Simulation summary

Q: What does DFT-PBEsol give for I substituting for Te in Te (space group P3121) (1 in 27) (remark: doubtful: it includes the strain energy of another functional's geometry)?
A: The substitution energy is -0.31 eV.

Task: estimate the LAK result for Al4As3P (space group P-43m).
Answer: hole effective mass m_h* harmonically averaged over directions 0.303 m₀, G_Hill 50.34 GPa, Hill-averaged Young's modulus 124.2 GPa, highest phonon frequency at q = 0 for the cell used in the calculation 405.3 1/cm, energy relative to the composition-weighted average of AlP and AlAs in their F-43m forms 7.232 meV/atom and Hill-averaged Poisson ratio 0.234

Q: What does mBJ give for K2PtC2 (space group P-3m1)?
A: The computed largest E_g near the Fermi energy is 1.560 eV and the computed occupied-unoccupied gap is 1.560 eV.

Task: estimate the DFT-PBEsol result for gallium(III) sulfide(11-20) (space group R-3) (9.3 Å thick layer) (remark: doubtful: the cells may differ in a second way, such as a distortion that only some of them made, so their differences needn't come from the stated change).
Answer: VBM depth below vacuum 6.05 eV

Task: estimate the PBE+SOC result for a W_Hf center in rock-salt hafnium carbide (space group Fm-3m) (1 out of 16).
Answer: density of states within about 0.4 eV of the Fermi energy 0.198 states/eV per atom

Task: estimate the AM05 result for HfTaNb2N4 (space group P3m1).
Answer: density of states within about 0.4 eV of the Fermi energy 0.236 states/eV per atom

Task: estimate the rev-vdW-DF2 result for a two-dimensional (2D) nanosheet of 3R-molybdenum diselenide (space group R3m) (thickness of 4 layers) (remark: doubtful).
Answer: VBM depth below vacuum 5.12 eV

Q: What does DFT-PBE give for FeCo2(0001) (space group P-3m1) (18.2 Å thick layer)?
A: The work function Φ is 4.85 eV.

Q: What does PBE+D3(BJ) give for a two-dimensional (2D) nanosheet of rhombohedral antimony triselenide (thickness of 2 layers)?
A: The EA is 4.88 eV.
Experiment gives Sb2Se3 (Pnma) an electron affinity of 4.15 eV.

Task: estimate the SevenNet-l3i5 (machine-learned potential) result for corundum-type indium(III) oxide.
Answer: formation enthalpy -1.56 eV atom⁻¹
Experimentally, it has a formation enthalpy of -925.92 kJ/mol, or -1.9193 eV/atom (α, 298 K).

Task: estimate the PBE+D4 result for a Li_Hg center in mercury telluride (space group P3221) (1 out of 12) (remark: doubtful: it includes the strain energy of another functional's geometry).
Answer: substitution energy -0.98 eV

Q: What does DFT-PBEsol give for MgZn5S3Te3 (space group P31m)?
A: The formation enthalpy is -0.59 eV atom⁻¹.

Task: estimate the MACE-MPA-0 (machine-learned potential) result for Sb substituting for Sn (site 2 of 2) in Sn3GeO8 (space group Immm) (1 in 6).
Answer: substitution energy 0.98 eV

Task: estimate the PBE+D3(BJ) result for a two-dimensional (2D) nanosheet of ScSbSeTe2 (space group Cm) (thickness of 2 layers).
Answer: VBM depth below vacuum 4.75 eV

Q: What does PET-OMat-S (machine-learned potential) give for the (110) surface of fluorite-type LuH2 (space group Fm-3m) (8.8 Å film)?
A: The γ_surf is 1.12 J/m².

Task: estimate the DFT-PBEsol result for IrAl3(111) (space group Pm-3m) (11.1 Å thick layer) (remark: doubtful: the k-mesh, or the interpolation on it, may be too coarse).
Answer: density of states within about 0.2 eV of the Fermi energy 0.360 states/eV per atom

Q: What does PBE+D3(BJ) give for a two-dimensional (2D) nanosheet of Ga2SeS (space group C2/m) (thickness of 2 layers)?
A: The nearest-neighbor distance averaged over all atoms is 2.392 angstrom, the separation of the outermost nuclei along the surface normal is 12.85 angstrom and the average layer spacing d_avg is 7.917 angstrom.

Q: What does HSE03 give for a neutral H vacancy in a sheet of LiOH (24-atom cell) (remark: doubtful)?
A: The computed largest E_g near the Fermi energy is 3.278 eV.

Q: What does DFT-PBE give for HfZr(11-20) (space group P-6m2) (9.6 Å thick layer)?
A: The work function Φ is 3.16 eV.

Q: What does DFT-r2SCAN give for Al3PAs2(100) (space group I-4m2) (4.0 Å thick layer) (remark: doubtful)?
A: The distance between the top and bottom atomic planes of the slab is 2.950 angstrom.

Task: estimate the PET-MAD-S 1.6+D3(BJ) (machine-learned potential) result for HfZrBr4Cl4 (space group P2).
Answer: compression modulus 12 GPa

Task: estimate the PET-MAD-S 1.6 (machine-learned potential) result for Sn substituting for In in InGa3Te4 (space group P3m1) (1 in 4) (remark: doubtful: it includes the strain energy of another functional's geometry).
Answer: substitution energy 1.00 eV

Task: estimate the DFT-r2SCAN result for a two-dimensional (2D) nanosheet of Ga6Te2SeS3 (remark: doubtful: the cell and its end members may not have kept one structure).
Answer: ΔE_mix vs. isostructural 2D Ga2TeS and 2D Ga2SeS -2.940 meV/atom

Task: estimate the optB86b-vdW result for Nb2As3P(010) (space group Cm) (6.7 Å thick layer).
Answer: work function Φ 4.72 eV